First-principles data

Compound, Symmetry, Theory, V/N [Å^3/atom]
Cl1 F1 I1 Pu1, "R3m, No. 160", r2SCAN+rVV10, 26.2
HfNbMo2, Fm-3m, r2SCAN meta-GGA, 17.3